[hybrid DFT (HSE06)] C (No. 227), substitutional osmium (Os_C), charge +1, spin 1/2, about D2d symmetry, nucleus: Os with 12 C at 1.83 to 2.59 Å, part of the defect and with the most spin (remark: transition-metal guests' couplings missed their lab check; the orbital term is left out, and may be large; the isotropic part lacks core polarization; in a test radical the isotropic part was over 25% off the all-electron value): ¹⁸⁹Os anisotropic hyperfine parameter b (A∥ = a + 2b) = 75.9 MHz